Computed values

We ran PBEsol on orthorhombic Ir2RuW [Amm2, #38] and found that its average volume per atom is 14.1 Å^3/atom. We ran PBEsol on cubic RhYTe [F-43m, #216] (remark: without LO-TO splitting) and found that its top zone-centre optical mode is 188 1/cm.